α-quartz SiO$_2$, arsenic dopant on a silicon site paired with an oxygen-site vacancy, charge -1, atom: O with 1 Si at 1.61 Å and 1 As at 1.83 Å, 1.8 Å from the defect; PBEsol ΔSCF on r²SCAN geometries (remark: such values missed their lab check); binding-energy shift of the O 1s photoemission peak from its position in the defect-free material -1.92 eV
amorphous phase of In-Ga-Zn-O with 3:1:2 cation stoichiometry, O atom (neighbours Zn at 1.90 Å (which has 4 O), In at 2.15 Å (5 O), In at 2.17 Å (6 O), In at 2.35 Å (6 O)), defect-free, quenched sample 3; LAK ΔSCF on r²SCAN geometries (remark: not checked against measurements; a learned potential made the glass); oxygen 1s core-level binding energy minus its mean value in the film without defects 0.54 eV
amorphous indium zinc oxide with an atomic In:Zn ratio of 1:1, O atom (neighbours Zn at 2.00 Å (which has 4 O), Zn at 2.04 Å (4 O), In at 2.11 Å (5 O), In at 2.29 Å (5 O)), defect-free, quenched sample 4; HSE06 ΔSCF on r²SCAN geometries (remark: not checked against measurements; a learned potential made the glass); oxygen 1s core-level binding energy minus its mean value in the film without defects 0.42 eV
amorphous InGaZnO4 (cooled at 3 K/ps), O atom (of a hydroxyl; neighbours Ga at 1.97 Å (which has 5 O), In at 2.14 Å (5 O); H at 0.987 Å; 0.99 Å from the defect) at an O vacancy holding two H (charge +2; as one H on metal and a hydroxyl; the missing O was bonded to 3 In and 1 Zn; nearest metals In at 2.1 Å, In at 2.1 Å, In at 2.6 Å, Zn at 2.7 Å and Ga at 3.2 Å); HSE06 ΔSCF on r²SCAN geometries (remark: a learned potential made the glass; without the cell's charged background, about 0.2 eV higher per unit of positive charge); oxygen 1s core-level binding energy minus its mean value in the film without defects 1.17 eV
monoclinic HfO$_2$(010) sandwiched between TiN(001) electrodes with an excess of 7.5 O atoms/nm², O atom (bonded to 1 Ti at 1.93 Å and 2 Hf at 2.04 to 2.08 Å; 2.1 Å into the monoclinic HfO2(010) from the electrode's outer plane) in a stack; LAK ΔSCF on r²SCAN geometries (remark: atoms' shifts narrowly missed their lab check; one small model of the interface; the shift's zero is unsure by a few tenths of an eV); O 1s binding energy shift relative to the average in monoclinic HfO$_2$(010) at 3 to 5.5 Å from the metal -0.72 eV
bare Ir(111) slab, O atom (bonded to C, and to Ir of the surface) of intact adsorbed acetone, coverage 0.98 per nm²; RPBE ΔSCF on r²SCAN+rVV10 geometries (remark: not checked against measurements); core-level O 1s binding-energy shift (relative to O bonded to C in gaseous acetone, after adding the adsorbate-free surface's work function) -0.55 eV
amorphous phase of In-Ga-Zn-O with 4:2:3 cation stoichiometry, O atom (of a hydroxyl; neighbours In at 2.20 Å (which has 5 O), In at 2.23 Å (6 O), Zn at 2.31 Å (3 O); H at 0.981 Å; 0.98 Å from the defect) at interstitial H (charge -1; as a hydroxyl; nearest metals Zn at 2.6 Å, In at 2.6 Å, In at 2.7 Å, Ga at 2.8 Å and Ga at 3.1 Å); r²SCAN ΔSCF (remark: a learned potential made the glass; it may ionize in a larger cell; metals trap two of the electrons, and in HSE06 such forms are almost never as stable as charge +1; without the cell's charged background, about 0.2 eV higher per unit of positive charge); oxygen 1s core-level binding energy minus its mean value in the film without defects 1.41 eV
amorphous phase of In-Ga-Zn-O with 3:1:1 cation stoichiometry, O atom (neighbours Ga at 1.82 Å (which has 4 O), In at 2.07 Å (5 O), In at 2.09 Å (6 O)), defect-free, quenched sample 4; HSE06 ΔSCF on r²SCAN geometries (remark: not checked against measurements; a learned potential made the glass); oxygen 1s core-level binding energy minus its mean value in the film without defects 0.23 eV